Simulation summary

* double perovskite Ba2YSbO6 (Fm-3m): r²SCAN electron density of states mass 0.43 m_e, effective density of conduction states at 300 K 7.2e+18 per cm³, distance to the next conduction band 0.48 eV, hole mass 2.2 m_e, hole density of states mass 7.2 m_e, effective density of valence states at 300 K 4.8e+20 per cm³
* Rb3CeSb2Te6 (#12): r2SCAN+rVV10 net magnetic moment 0.1 μB per atom
* Sc2ZrZnC (#123): r²SCAN electrons per atom (filled shells, C 2p) 3.5, band centre from the Fermi level (filled shells, C 2p) -2.63 eV
* Rb3TcH8 (#121): r²SCAN distance to the next valence band 2.32 eV
* RaAl2Sn2 (#139): r²SCAN states at Fermi level with spin-orbit coupling 0.29 per eV per atom
* CuCr4TiSe8 (F-43m): r²SCAN magnetisation 0.52 T, spin polarisation at Fermi level 100 %
* Sr3LaSb3 (#9): HSE06 computed band gap 1.1 eV
* LaBiSb (#63): r2SCAN+rVV10 plasma frequency 4.97 eV, rms Fermi velocity 8.23 ×10⁵ m/s, resistivity times mean free path 17.7 ×10⁻¹⁶ Ω m², lowest plasma frequency 2.81 eV, highest plasma frequency 6.06 eV, resistivity times mean free path along best axis 12.3 ×10⁻¹⁶ Ω m²